Simulation summary

amorphous indium gallium zinc oxide with an atomic ratio of In:Ga:Zn = 2:3:1, Ga atom (bonded to 4 O; to 5 O without the defect; 3.86 Å from the defect) at interstitial H (charge -1; as a hydroxyl; nearest metals Zn at 2.4 Å, In at 2.5 Å, In at 2.5 Å, Ga at 2.7 Å and Ga at 2.7 Å); HSE06 on r²SCAN geometries (remark: such values missed their lab check; a learned potential made the glass; metals trap two of the electrons, and in HSE06 such forms are almost never as stable as charge +1); ⁷¹Ga NMR quadrupolar coupling parameter C_Q -10.0 MHz
a-Ga₂O₃, Ga atom (bonded to 4 O; 3.16 Å from the defect) at an O vacancy holding one H (charge -1; as H on metal; the missing O was bonded to 3 Ga; nearest metals Ga at 1.5 Å, Ga at 1.8 Å, Ga at 2.2 Å, Ga at 3.3 Å and Ga at 3.4 Å); LAK on r²SCAN geometries (remark: such values missed their lab check; a learned potential made the glass; metals trap two of the electrons); ⁷¹Ga NMR quadrupolar coupling parameter C_Q -25.8 MHz